Within r²SCAN, the point defect Ni_{Pt} (site 1 of 5) in Pt₁₂InSn₃ (#123) (substituted fraction x = 1/24) is found to have a substitution energy of 0.48 eV.

Within SevenNet-l3i5 (machine-learned potential), Li substituting for Mg in MgLaAu4Zn2 (R-3m) (1 in 4) is found to have a substitution energy of -0.01 eV.

The point defect Se_{P} in Ni₈In₂P (#123) (substituted fraction x = 1/4) was studied in r²SCAN, where its substitution energy equals 1.67 eV.

Within r²SCAN, the point defect Ag_{Au} (4-fold site) in BaAu₂GaSi (#67) (substituted fraction x = 1/12) is found to have a substitution energy of 0.50 eV.

Within GGA-PBEsol, the point defect Se_{N} in molybdenum dinitride (#187) (substituted fraction x = 1/36) is found to have a substitution energy of 5.16 eV.

Within r²SCAN, the point defect In_{Zn} in ZnTiSiO₅ (#9) (substituted fraction x = 1/4) is found to have a substitution energy of 1.00 eV.

Within HSE, the point defect Zn_{In} in Hf₄In₂BN (#164) (substituted fraction x = 1/8) is found to have a substitution energy of 0.67 eV.

Within r²SCAN, Zr substituting for Ti (site 2 of 2) in Ti2MoAl5 (P4/mmm) (1 in 8) is found to have a substitution energy of 0.17 eV.

The point defect Hg_{Ga} (site 2 of 2) in Ga₂Al₃BN₆ (#146) (substituted fraction x = 1/8) was studied in HSE (remark: doubtful: it includes the strain energy of another functional's geometry), where its substitution energy equals 5.91 eV.

Sc substituting for Nb in VNb2TaO8 (P2/m) (1 in 4) was studied in r2SCAN+rVV10 (remark: doubtful: it includes the strain energy of another functional's geometry), where its substitution energy equals -3.47 eV.

Within HSE, the point defect Rh_{Ru} in FeSi-type ruthenium monosilicide (#198) (substituted fraction x = 1/16) (remark: doubtful: it includes the strain energy of another functional's geometry) is found to have a substitution energy of 0.06 eV.

Within MACE-MPA-0 (machine-learned potential), Fe substituting for Cr in TaCrGa (C2/m) (1 in 12) is found to have a substitution energy of -0.20 eV.

Within HSE, the point defect Pb_{V} in L12 VPd₃ (substituted fraction x = 1/8) (remark: not the ground state; doubtful: it includes the strain energy of another functional's geometry) is found to have a substitution energy of -1.43 eV.

Within rVV10, the point defect Sb_{Te} in ZrNbSe₂Te₂ (#10) (substituted fraction x = 1/8) is found to have a substitution energy of 0.99 eV.

Within DFT-LDA, the point defect Br_{Se} in elemental selenium (#221) (substituted fraction x = 1/32) is found to have a substitution energy of -0.34 eV.

Within SOGGA11, the point defect Sn_{Ga} (site 5 of 5) in Ga₅AlN₃As₃ (#156) (substituted fraction x = 1/15) is found to have a substitution energy of 1.64 eV.

Within vdW-DF-cx, Y substituting for Ca in Sr2CaAu (Cmcm) (1 in 6) is found to have a substitution energy of 0.44 eV.

Within r2SCAN+SOC, the point defect Hf_{Zr} (next to 6 C) in Zr₈In₂C₃N₃ (#164) (substituted fraction x = 1/24) (remark: doubtful: it includes the strain energy of another functional's geometry) is found to have a substitution energy of -0.11 eV.

V substituting for Al (next to 9 Al and 3 Mn) in gamma2-Mn5Al8 (R3m) (1 in 16) was studied in r²SCAN (remark: doubtful: the cells may be in different spin or electronic states, so their differences needn't come from the stated change), where its substitution energy equals -1.46 eV.

The point defect Bi_{Ge} in CdSnGeO₄ (#26) (substituted fraction x = 1/4) was studied in PET-OMAD-S (machine-learned potential), where its substitution energy equals 0.20 eV.

The point defect Ta_{Y} in LaYPd₆ (#123) (substituted fraction x = 1/4) was studied in GGA-PBEsol (remark: doubtful), where its substitution energy equals 1.13 eV.

Within GGA-PBEsol, the point defect Zr_{Al} in WAl₁₂ (#204) (substituted fraction x = 1/24) is found to have a substitution energy of -0.03 eV.

Within r²SCAN, the point defect Ni_{Fe} in HfCrFeAl (#216) (substituted fraction x = 1/8) (remark: doubtful) is found to have a substitution energy of -0.30 eV.

Within SevenNet-l3i5 (machine-learned potential), the point defect Nb_{Mo} in W₃MoSe₄Te₄ (#187) (substituted fraction x = 1/4) (remark: doubtful: it includes the strain energy of another functional's geometry) is found to have a substitution energy of -0.60 eV.